Computed values

## Al-for-W substitution at the (103)[010] symmetric tilt grain boundary in WSi$_{2}$ with the C11b structure, W-site substitution, d = 2.0 Å from the GB plane, GB area per solute 1.00 nm²
DFT (r2SCAN) results
remark: not checked against measurements
segregation energy relative to a substitutional site in bulk WSi$_{2}$ (negative = favorable segregation): -1.08 eV